Calculated properties

According to DD-PBE0 on HSE06 geometries, titanium replacing silicon complexed with interstitial oxygen in 4H-SiC (4H polytype, charge +1, spin 1/2, on the quasi-cubic site of Si, about Cs symmetry, nucleus: C with 1 O at 1.37 Å, 2 Si at 1.84 Å and 1 Ti at 2.35 Å, with the most spin) has an isotropic ¹³C hyperfine coupling constant of 53.1 MHz, a ¹³C anisotropic hyperfine parameter b (A∥ = a + 2b) of 52.0 MHz and an integrated spin magnetization in the atom's Voronoi volume of 0.520 electrons.